Computed values

Calculations on a Ga atom (bonded to 4 O; 2.93 Å from the defect) at interstitial H (charge -1; as a hydroxyl; nearest metals In at 2.5 Å, Zn at 2.5 Å, In at 2.8 Å, Ga at 2.9 Å and In at 3.0 Å) in low-density a-InGaZnO4 (ρ = 4.75 g/cm³) with HSE06 on r2SCAN geometries (remark: such values missed their lab check; a learned potential made the glass; metals trap two of the electrons, and in HSE06 such forms are almost never as stable as charge +1) yield a quadrupole coupling C_Q of ⁷¹Ga of 12.7 MHz.